First-principles data

Formula	Space group	System	Method	Remark	Result
Ga2 O7 Si2	P2₁/c	(010) surface, 9.4 Å thick layer	HSEsol	-	calculated VBM–CBM gap 4.43 eV
Au2 Cu1 Ni3 Sn6	P-31m	(10-10) surface, 18.3 Å thick layer	HSE06	-	WF 4.59 eV
Al2 Hf6 N1	Fm-3m	Cᵢ× defect, 36-site supercell, all Δμ = 0 relative to the elemental phases	r²SCAN-L	doubtful: it includes the strain energy of another functional's geometry	formation energy -0.83 eV
Al2 Ba1 O8 Ti2	P-3	(10-11) surface, 8.2 Å thick layer	r²SCAN+D3(BJ)	-	specific surface energy 0.95 J/m²
ZnN2O6	Pa-3	As substituting for N, 1 in 8	r2SCAN	-	lattice parameter a 7.585 Å; average of the 3 shortest interatomic distances from the doping site 1.641 Å; per-atom volume change ΔV/V0 3.743 %
Ca1 I6 Sr2	-	V(I)× defect (next to 3 Sr) in a sheet, 45 atoms per supercell	mBEEF	doubtful	CBM depth below vacuum 3.08 eV
platinum monoboride	I4/mmm	(100) surface, 9.5 Å thick layer	TM	doubtful: it includes the strain energy of another functional's geometry	specific surface energy 2.31 J/m²
Ga1 Hf2 In4	P4/mbm	(100) surface, 10.0 Å thick layer	r2SCAN	-	average nearest-neighbor distance 2.880 Å; extent of the slab's atomic coordinates along the surface normal 9.276 Å; minimum nearest-neighbour distance 2.781 Å
LaYBi	I4/mmm	Zr substituting for La, 1 in 10	r2SCAN	-	mean density of states in a window of roughly ±0.4 eV centred on EF 0.893 states/eV per atom
Al4 C5 Zr2	R-3m	-	LDA	-	mean density of states in a window of roughly ±0.4 eV centred on EF 0.171 states/eV per atom
ZnS	P3m1	Ta substituting for Zn (site 2 of 8), 1 in 24	r²SCAN+D3(BJ)-ATM	-	substitution energy 3.46 eV
Pd8Al2Sb	C2/m	(110) surface, 11.6 Å film	HSE06	-	mean density of states in a window of roughly ±0.2 eV centred on EF 0.293 states/eV per atom
N3 Zr4	I4/mmm	(100) surface, 4.5 Å thick layer	HSEsol	doubtful: it includes the strain energy of another functional's geometry	specific surface energy 1.75 J/m²
L12 VRh₃	-	Sb(V) defect, 1/8 substitution	MS-PBEl	doubtful: it includes the strain energy of another functional's geometry	substitution energy 0.53 eV
Ag2 Se4 Te1	Pbam	P(Se) defect (2-fold site), 1/16 substitution	mBEEF	doubtful: it includes the strain energy of another functional's geometry	substitution energy -0.13 eV
Mg2 Sc1 Zn1	F-43m	V(Sc)× defect, 32 atoms per supercell	r2SCAN	-	mean outward NN displacement Δr around the defect -0.411 Å; largest displacement of a host atom 0.882 Å
Ti1 V2	-	thin film exposing the (110) face, about 9 Å thick, with hafnium in place of the outermost titanium	HSE06	-	mean density of states in a window of roughly ±0.2 eV centred on EF 0.985 states/eV per atom
As3 Cu1 Sn2	Cc	(010) surface, 18.7 Å thick layer	r²SCAN+D3(BJ)	-	WF 4.57 eV
chromium(III) oxychloride	-	2D form	LAK	-	ionization potential (IP) 6.75 eV
Cd4MnS4Se	I-4	-	HISS	-	largest local magnetic moment (spin contribution) 4.536 μ_B
Ca3 Co1 O6 Rh1	R-3c	Sb(Rh) defect, 1/4 substitution	PBEsol	doubtful: the run may have ended in a false, metastable or unconverged electronic or spin state	mean density of states in a window of roughly ±0.4 eV centred on EF 0.366 states/eV per atom; electron spin polarization in an energy window around EF -83.03 %
Bi2 Li3 Sm1	P-3m1	-	r2SCAN	-	magnetization M 0.89 μB per atom
Bi1 S1 Sb1 Te2	-	2D form	HSEsol	-	ionization potential (IP) 5.68 eV
C3 Hf7	R-3m	V(C)× defect (site 2 of 2), 30-site supercell, μ_Hf at the Hf-rich limit	PBEsol	-	formation energy 0.45 eV